First-principles data

r2SCAN run on CaAu2Ge (space group Cmcm, orthorhombic) finished: interband ε2 (0.5 eV) = 34, interband ε2 (0.75 eV) = 38, interband ε2 (1 eV) = 42, interband ε2 (1.25 eV) = 29, interband ε2 (1.5 eV) = 19, interband ε2 (2 eV) = 14
r2SCAN+rVV10 run on YMgInTe3 (space group Cmcm, orthorhombic) finished: electrons per atom (filled shells, Y 4d) = 1.9, electrons per atom (filled shells, In 5s) = 1.9, band centre from the valence band top (filled shells, In 5s) = -3.42 eV, electrons per atom (filled shells, In 5p) = 1.1, electrons per atom (filled shells, Te 5s) = 1.8, band centre from the valence band top (filled shells, Te 5s) = -10.73 eV
r2SCAN run on Sr8AuGa2 (space group Cm, monoclinic) finished: plasma frequency = 1.35 eV, rms Fermi velocity = 2.26 ×10⁵ m/s, resistivity times mean free path = 67.3 ×10⁻¹⁶ Ω m², lowest plasma frequency = 1.24 eV, highest plasma frequency = 1.44 eV, resistivity times mean free path along best axis = 58.4 ×10⁻¹⁶ Ω m²
r2SCAN run on TiV3B4 (space group Pmm2, orthorhombic) finished: shear modulus = 233 GPa, Young's modulus = 540 GPa, Poisson ratio = 0.16, density = 5.42 g/cm³, hydrostatic bulk modulus = 266 GPa, universal anisotropy index = 0.11